| compound | symmetry | system | experiment | functional | result |
|---|---|---|---|---|---|
| AlGa5P4As2 | P3m1 | +0.8% [11-20] uniaxial strain | - | HSE06@PBE | theoretical lowest direct bandgap 1.491 eV |
| 3R-MoSe2 | R3m | -2% biaxial strain in the (0001) plane | - | PBE+D3(BJ) | E_strain 11.45 meV per atom; half-trace of the in-plane stress tensor (compression negative) -4.675 GPa |
| NbTaSrBa3S9 | P3m1 | - | - | GGA-PBEsol | average volume per atom 26.6 Å3/atom |
| zinc aluminate | - | freestanding sheet | - | HSE06@PBE | theoretical band gap 3.71 eV |
| Ni8GeSi7 | Pm | - | - | r2SCAN meta-GGA | average volume per atom 12.1 Å3/atom |
| ZnMgO2 | Cmmm | - | Mg0.5Zn0.5O (alloy): band gap 4.5 eV (film) | HSE06 hybrid DFT | theoretical band gap 3.76 eV |
| Al2InScO6 | R3 | - | - | GGA-PBE | hole eff. mass (directional harmonic avg.) 2.014 m_0 |
| SiGe | Pmma | +1.8% shear strain between [010] and [100] | - | GGA-PBE | lowest zone-center optical phonon frequency (negative if imaginary) 99.19 1/cm |